DFT results

* surface reaction CH(ad) → C(ad) + H(ad) on Rh(111) with coadsorbed iodine at 6.0 atoms/nm², 1.01 nm² cell: harmonic transition-state theory on RPBE//rev-vdW-DF2 log10 kf(200 °C) in s⁻¹ -0.7, log10 kf(300 °C) in s⁻¹ 1.8, log10 kf(400 °C) in s⁻¹ 3.5, 300 °C reverse rate constant per site at unit coverages, log10(k/s⁻¹) 7.6
* formation of MoO2(HCl)N* from MoO2(NH)Cl* on the Mo/N-terminated (001) surface of β-Mo2N: harmonic transition-state theory on RPBE//rev-vdW-DF2 log10 kr (s⁻¹) for the reverse reaction at 300 °C 11.5
* K + Ir system (two neutral atoms in free space), lowest electronic state found, head-on collision, by centre-of-mass energy: scalar-relativistic MP2 (remark: not checked against measurements; lacks spin-orbit coupling, which matters here; far from CCSD(T), as second order isn't enough) minimum internuclear distance at a collision energy of 3 eV 1.694 Å, minimum internuclear distance at a collision energy of 10 eV 1.520 Å
* amorphous Ga-Zn oxide (Ga:Zn = 1:5), Zn atom (neighbours O at 1.93, 1.93 and 2.01 Å; H at 1.78 Å; nearest metal Zn at 2.71 Å; 1.78 Å from the defect) at an O vacancy holding one H (charge +1; as H on metal; the missing O was bonded to 4 Zn; nearest metals Zn at 1.8 Å, Zn at 1.9 Å, Zn at 1.9 Å, Zn at 2.7 Å and Ga at 3.8 Å): HSE06 ΔSCF on r2SCAN geometries (remark: not checked against measurements; a learned potential made the glass; without the cell's charged background, about 0.2 eV higher per unit of positive charge) Zn 2p binding energy relative to the average for zinc in the defect-free film 0.52 eV
* O vacancy close to the interface between SiO2 and the underlying Si3N4, 0.2 Å into the amorphous Si3N4 from interface 1, at a site bonded to 2 Si, Fermi level at the VBM of amorphous Si3N4, against O2 molecules: HISS (remark: one site in one model; not checked against measurements) formation energy for a defect charge of 0 5.50 eV
* otherwise H-covered Si(001)-2×1, band of the symmetric Ge-Si stretch of Si bonded to two Cl and two Ge (mixed with the symmetric Si-Cl stretch of Cl bonded to Si; motion of the slab's own bonds; one mode per cell) at the reacting site after the step SiCl2(g) → SiCl2* (at the two atoms of one dimer (bare Ge and bare Ge)), 2.4 nm² cell: r2SCAN+rVV10 (remark: the product may have lower forms; less sure, as it couples to atoms that were held) harmonic wavenumber 304 1/cm
* Cl/Pt(111) with 5.0 Cl atoms nm⁻² adsorbed on the originally clean surface, removal of one surface atom as PtCl4(g), 0.80 nm² cell: RPBE//r2SCAN+rVV10 (remark: not checked against measurements; an upper bound; r2SCAN+rVV10's magnetism here may be an artefact) energy required for removal at the least strongly held site found, any ligands being taken from the surface 3.45 eV
* (20-21)[1-210] symmetric tilt grain boundary in hcp Zr: r²SCAN (remark: not checked against measurements; r2SCAN puts another bulk phase lower) work of separation of the interface 3.13 J m-2
* ZrO2:(Ba,Nb) in the polar Pca2₁ phase, on 3.12% and 6.25% of cation sites respectively, stress-free, one quasi-random Zr29Nb2BaO64 cell: LDA (remark: not checked against measurements) bulk modulus (Voigt–Reuss–Hill average) 207 GPa, Hill shear modulus, GH 102 GPa
* ScNiSi3 in Cmmm, r2SCAN structure, axes c < a < b: r2SCAN + Boltzmann transport with a constant mean free path (remark: this method missed its lab check; a component's sign depends on the scattering that is assumed; the bands' parts of the mean Hall coefficient nearly cancel, so unequal scattering could change even its sign; so anisotropic that a polycrystal's value can lie far from the mean) low-field Hall coefficient R0 for H ∥ a at T = 295 K -1.47 ×10⁻¹⁰ m³/C, ordinary RH at 295 K (H ∥ b, low-field limit, negative if electron-like) 4.21 ×10⁻¹⁰ m³/C, RH (ordinary, B → 0, B ∥ c, T = 295 K, negative if electron-like) -2.63 ×10⁻¹⁰ m³/C, orientationally averaged weak-field ordinary Hall coefficient at 295 K 0.036 ×10⁻¹⁰ m³/C
* process AlCl2(NH3)(g) + e⁻ → AlCl(NH3)(g) + Cl⁺(g) + 2e⁻: ωB97M-V//ωB97X-D3(BJ) (remark: not checked against measurements) Eth (thermochemical, 0 K) 16.53 eV
* low-density amorphous InGaZnO4 (5.24 g/cm³), O atom (bonded to 1 In, 1 Ga and 1 Zn; 2.72 Å from the defect) at an O vacancy holding one H (charge +1; as H on metal; the missing O was bonded to 1 In and 2 Zn; nearest metals Zn at 1.8 Å, In at 2.2 Å, Zn at 2.9 Å, Ga at 3.1 Å and Ga at 3.2 Å): r²SCAN (remark: not checked against measurements; a learned potential made the glass; without the cell's charged background, about 0.2 eV higher per unit of positive charge; with the core hole its sign may differ) ΔEB(O 1s, initial state) with respect to the pristine-film O average 0.02 eV, initial-state O 1s core-level shift (CLS) from the same atom's binding energy in the pristine structure 0.08 eV
* P42/nmc tetragonal ZrO2 containing 6.25% lutetium and 6.25% niobium on the metal sites, stress-free, one quasi-random Zr28Lu2Nb2O64 cell: PBEsol (remark: not checked against measurements) ⟨ε∞⟩ 5.60
* pristine Ru(0001), Mo atom (in Cl4Mo; bonded to 4 Cl, and to Ru of the surface) of the adsorbed product of the step MoCl5 → MoCl4* + Cl*, coverage 0.99 per nm²: r2SCAN on r2SCAN+rVV10 geometries (remark: the product may have lower forms) ground-state Bader charge of Mo 1.33 e, Mo Bader charge (core-hole state, incl. hole charge) 0.92 e, ground-state μ_spin(Mo) 1.11 μB, on-site spin magnetic moment μs of Mo (XPS final state, with core hole) 0.00 μB, gain in QTAIM electron population of the adsorbate due to the core hole (exaggerates the charge transfer) 1.25
* low quartz (silica), niobium-on-silicon substitution, net spin 0 μB at charge +1 and 1 μB at charge 0: HSE06 (remark: such energies were too low in their lab check) Eem^vert (e⁻ capture, initial q = +1) 1.69 eV, vertical electron photoionization energy of the defect in charge state 0 4.60 eV, Eem^vert (h⁺ capture, initial q = 0) 3.23 eV, E_opt (vertical), hole photoionization to the valence band from charge +1 6.13 eV
* clean (110) surface of InP, reaction SiMe3(NMe2) → SiMe3* + NMe2* (dissociative adsorption), 1.47 nm² cell: HSE06-D3(BJ)//r2SCAN+rVV10 (remark: not checked against measurements) binding energy before reaction (negative if bound) -1.27 eV, reaction energy with the separated reactants as the zero of energy, to the product -0.83 eV